| compound | symmetry | method | result |
|---|---|---|---|
| monoclinic NiCr₂Se₄ | C2/m, monoclinic | DFT (r2SCAN) | electron effective mass 1.19 m₀ |
| NiAs-type TiTe | P6₃/mmc, hexagonal | DFT (PBE) | ρ_calc 6.82 g cm⁻³; formation energy with respect to competing phases 110 meV per atom; cohesive energy (E_coh) 4.46 eV/atom; density of states at the Fermi level 0.78 per eV per atom |
| cubic Rh₂FeGa | Fm-3m, cubic | DFT (r2SCAN) | ρ_calc 10.25 g cm⁻³; formation energy with respect to competing phases -26 meV per atom; cohesive energy (E_coh) 5.14 eV/atom; density of states at the Fermi level 0.98 per eV per atom |
| Laves phase RbBi₂ | - | r2SCAN+rVV10 | ρ_calc 7.67 g cm⁻³; formation energy with respect to competing phases -54 meV per atom; cohesive energy (E_coh) 2.35 eV/atom; density of states at the Fermi level 0.40 per eV per atom |